crystal & symmetry & case & theory & remark & result \\
\hline
ordered Ge1.5Si1.5N4 & C2 & neutral missing N atom (site 4 of 4), calculated in a cell of 28 atoms & LAK & - & total magnetization of the cell 1 Bohr magnetons; highest spin moment of any atom 0.249 Bohr magnetons \\
ScInO3 & R3c & Ga substitutional on In, 1/8 substitution & DFT-PBE & doubtful: it includes the strain energy of another functional's geometry & energy of substitution -0.38 eV \\